{"compound": "Si(100)-(2×1)-H phase with all dimers doubly occupied as H–Si–Si–H", "system": "band of the antisymmetric C-H stretch of CH3 bonded to N (the lower in wavenumber of 2 such; 5 modes per cell) at the reacting site after the step Si-H* + HfCp(NMe2)3 → Si-Hf(C5H5)(NMe2)2* + HNMe2, 1.2 nm² supercell", "method": "r2SCAN+rVV10", "remark": "the product may have lower forms", "ω_harm (lowest mode of the band) [1/cm]": 2977, "max. harmonic freq. in the band [1/cm]": 3007}
{"compound": "amorphous SiO2 with 4.1 OH per nm²", "system": "band of the Si-H stretch of SiH3 bonded to O (the higher in wavenumber of 2 such; 2 modes per cell) at the reacting site after the step O-H* + SiH3(NiPr2) → O-SiH3* + HNiPr2, 1.5 nm² cell", "method": "r2SCAN+rVV10", "remark": "such values missed their lab check in r2SCAN+rVV10; one small patch, and a learned potential made the glass; the product may have lower forms", "ω_harm (lowest mode of the band) [1/cm]": 2239, "max. harmonic freq. in the band [1/cm]": 2273, "harmonic vibrational wavenumber for light polarised along the surface normal [1/cm]": 2271, "ν̃_harm for in-plane polarised light [1/cm]": 2240}